Computed values

Within DFT-r2SCAN, monoclinic N2S3Sc4 (C2/m, #12) is found to have a mean Bader basin volume (Sc) of 9.9 Å³, a mean Bader basin volume (N) of 17.0 Å³ and a mean Bader basin volume (S) of 27.7 Å³.
triclinic C15H14BrNO4 (P1, #1) was studied in r²SCAN+rVV10, where its nearest neighbours (C–H) equals 1.08 Å, its nearest neighbours (C–O) equals 1.20 Å, its nearest neighbours (C–N) equals 1.35 Å, its nearest neighbours (C–C) equals 1.38 Å and its nearest neighbours (C–Br) equals 1.97 Å.
Pd2SnSi (P21/m) was studied in DFT-r2SCAN (remark: metallic, and in good metals electrons carry most of the heat), where its bulk over shear modulus equals 2.91, its longitudinal sound speed equals 4.53 km/s, its transverse sound speed equals 2.20 km/s, its mean sound speed equals 2.47 km/s, its Debye temperature equals 284 K and its minimum lattice thermal conductivity equals 0.74 W/(m K).
monoclinic Ag2Ba2S5U (C2/m, #12) was studied in r²SCAN+rVV10, where its sizes of spin moments (with spin-orbit coupling, U) equals 1.81 μB and its net spin moment (with spin-orbit coupling) equals 1.89 μB per formula unit.
tetragonal Ba2CaPt2 (P4/mbm, #127) was studied in DFT-r2SCAN, where its mean Bader basin volume (Ba) equals 27.3 Å³, its mean Bader basin volume (Ca) equals 23.5 Å³ and its mean Bader basin volume (Pt) equals 37.4 Å³.
orthorhombic AlMg2Pt3 (Cmmm, #65) was studied in DFT-r2SCAN, where its elastic constant (C11) equals 246 GPa, its elastic constant (C12) equals 116 GPa, its elastic constant (C13) equals 116 GPa, its elastic constant (C22) equals 245 GPa, its elastic constant (C23) equals 114 GPa and its elastic constant (C33) equals 216 GPa.
Within DFT-r2SCAN, orthorhombic RhTi (Cmcm, #63) is found to have a reflectance (450 nm) of 53 %, a reflectance (550 nm) of 50 %, a reflectance (633 nm) of 54 % and a reflectance (650 nm) of 55 %.
tetragonal CuTi4Zn (P4/mmm, #123) was studied in DFT-r2SCAN, where its wavelength (dip in reflectance) equals 400 nm and its reflectance (dip in reflectance) equals 45 %.
Within DFT-r2SCAN, tetragonal CuRh3Y4 (P4/mmm, #123) is found to have an elastic constant (C11) of 148 GPa, an elastic constant (C12) of 78.3 GPa, an elastic constant (C13) of 83.6 GPa, an elastic constant (C33) of 146 GPa, an elastic constant (C44) of 37.0 GPa and an elastic constant (C66) of 27.8 GPa.
C20H22F4O6S2 (C2) was studied in r²SCAN+rVV10, where its nearest neighbours (C–H) equals 1.08 Å, its nearest neighbours (C–C) equals 1.39 Å, its nearest neighbours (C–F) equals 1.40 Å, its nearest neighbours (O–S) equals 1.43 Å and its nearest neighbours (C–O) equals 1.45 Å.
K2CuTe2 (C2/m) was studied in r²SCAN+rVV10, where its energy of formation equals -0.78 eV per atom.
Within r²SCAN+U, tetragonal As2CeMnO8 (I-4m2, #119) is found to have a gap slope with pressure of -22.3 meV/GPa, a theoretical gap slope with log volume of 2.79 eV, a theoretical least direct gap slope with log volume of 2.87 eV, a log moment slope with log volume of 0.04 and a hydrostatic bulk modulus of 125 GPa.